DFT results

compound  symmetry  method  result
C3H8INO2  P21/c, no. 14  r²SCAN+rVV10  n(N 2p) per atom summed over filled states 3.9; band center ε_2p − E_VBM of occupied N states -8.08 eV; n(I 5p) per atom summed over filled states 5.7; band center ε_5p − E_VBM of occupied I states -0.46 eV
C22H16N6O10Zn  P-1, no. 2  r²SCAN+rVV10  n(Zn 3d) per atom summed over filled states 10; band center ε_3d − E_VBM of occupied Zn states -4.40 eV; n(C 2p) per atom summed over filled states 2.6; band center ε_2p − E_VBM of occupied C states -4.94 eV; n(O 2p) per atom summed over filled states 4.6; band center ε_2p − E_VBM of occupied O states -3.32 eV
Al4 Au1 Ni1 Pd2  R-3m, no. 166  DFT-r2SCAN  n(Al 3p) per atom summed over filled states 2.3; barycentre of the filled part of the Al 3p band referenced to the Fermi energy -4.58 eV
As1 Sc3  Pnma, no. 62  DFT-r2SCAN  n(Sc 3d) per atom summed over filled states 1.9; barycentre of the filled part of the Sc 3d band referenced to the Fermi energy -1.23 eV; n(As 4s) per atom summed over filled states 1.6; barycentre of the filled part of the As 4s band referenced to the Fermi energy -11.60 eV; n(As 4p) per atom summed over filled states 4.1; barycentre of the filled part of the As 4p band referenced to the Fermi energy -3.69 eV
Na1 Np3 O12 Rb2  R-3m, no. 166  DFT-r2SCAN  n(O 2p) per atom summed over filled states 4.4; band center ε_2p − E_VBM of occupied O states -2.39 eV
Ba1 O8 Te3  C2/c, no. 15  DFT-r2SCAN  n(Ba 5p) per atom summed over filled states 5.9; band center ε_5p − E_VBM of occupied Ba states -9.84 eV; n(Te 5s) per atom summed over filled states 1.2; band center ε_5s − E_VBM of occupied Te states -8.56 eV; n(Te 5p) per atom summed over filled states 1.7; band center ε_5p − E_VBM of occupied Te states -4.44 eV
Pd1 Pt2 Sr6  P-31m, no. 162  DFT-r2SCAN  n(Pd 4d) per atom summed over filled states 9.8; barycentre of the filled part of the Pd 4d band referenced to the Fermi energy -2.65 eV; n(Pt 5d) per atom summed over filled states 9.6; barycentre of the filled part of the Pt 5d band referenced to the Fermi energy -2.86 eV
Cs3 O10 S2 V1  P2/c, no. 13  DFT-r2SCAN  n(O 2p) per atom summed over filled states 4.9; band center ε_2p − E_VBM of occupied O states -2.54 eV
Cs2 N4 Ni1 O12  P-1, no. 2  r²SCAN+U  n(O 2p) per atom summed over filled states 4.5; band center ε_2p − E_VBM of occupied O states -3.51 eV
Se4 Sn1 Y6  Cmcm, no. 63  r²SCAN+rVV10  n(Y 4d) per atom summed over filled states 2.1; barycentre of the filled part of the Y 4d band referenced to the Fermi energy -2.87 eV; n(Sn 5s) per atom summed over filled states 1.3; barycentre of the filled part of the Sn 5s band referenced to the Fermi energy -7.61 eV; n(Sn 5p) per atom summed over filled states 3.2; barycentre of the filled part of the Sn 5p band referenced to the Fermi energy -2.21 eV
Ba1 Ga2 Pd1 Pt1  I-4m2, no. 119  DFT-r2SCAN  n(Ba 5p) per atom summed over filled states 5.9; barycentre of the filled part of the Ba 5p band referenced to the Fermi energy -13.58 eV; n(Pd 4d) per atom summed over filled states 9.3; barycentre of the filled part of the Pd 4d band referenced to the Fermi energy -3.31 eV; n(Pt 5d) per atom summed over filled states 9.0; barycentre of the filled part of the Pt 5d band referenced to the Fermi energy -3.44 eV
Nb8Pd  I4/mmm  DFT-r2SCAN  n(Nb 4d) per atom summed over filled states 4.2; barycentre of the filled part of the Nb 4d band referenced to the Fermi energy -1.82 eV; n(Pd 4d) per atom summed over filled states 9.1; barycentre of the filled part of the Pd 4d band referenced to the Fermi energy -3.99 eV
NiCo3(PO4)4  Pm  r²SCAN+U  n(O 2p) per atom summed over filled states 5.0; band center ε_2p − E_VBM of occupied O states -2.99 eV
Al1 As2 Fr2 Na1  Ibam, no. 72  r²SCAN+rVV10  n(Al 3p) per atom summed over filled states 1.9; n(As 4s) per atom summed over filled states 1.6; band center ε_4s − E_VBM of occupied As states -9.60 eV; n(As 4p) per atom summed over filled states 4.4; band center ε_4p − E_VBM of occupied As states -1.36 eV
Au5 In1 La1  P4/nmm, no. 129  DFT-r2SCAN  n(In 5s) per atom summed over filled states 1.3; barycentre of the filled part of the In 5s band referenced to the Fermi energy -6.31 eV; n(In 5p) per atom summed over filled states 2.4; barycentre of the filled part of the In 5p band referenced to the Fermi energy -4.01 eV
C16H14N4O5  P-1, no. 2  r²SCAN+rVV10  n(N 2p) per atom summed over filled states 3.3; band center ε_2p − E_VBM of occupied N states -4.61 eV